DFT results

compound; system; functional; remark; result
theta-Al2O3; hydrogen–nitrogen complex (H(i)–N(O)), charge -1, spin 1/2, on the O site with 3 Al at a mean 1.83 Å, about Cs symmetry, nucleus: Al with 6 O at 1.82 to 2.01 Å, 4.1 Å from the atom with the most spin, mean of 2 alike; PBEsol on HSE06 geometries; this charge is never the stable one; "quadrupole coupling eQVzz/h of ²⁷Al -3.61 MHz; net spin on the atom (in its Voronoi cell) 0.008 electrons"
wurtzite AlN; vacancy–hafnium complex (VN–HfAl), charge +1, spin 1/2, about Cs symmetry, nucleus: Al with 4 N at 1.87 to 1.90 Å, 3.28 Å from the atom with the most spin, mean of 2 alike; DFT-HSE06; -; "quadrupole coupling eQVzz/h of ²⁷Al -2.73 MHz; field-gradient asymmetry η 0.57; net spin on the atom (in its Voronoi cell) 0.003 electrons; net s spin on the atom (in its PAW sphere) 0.001 electrons; net p spin on the atom (in its PAW sphere) 0.002 electrons"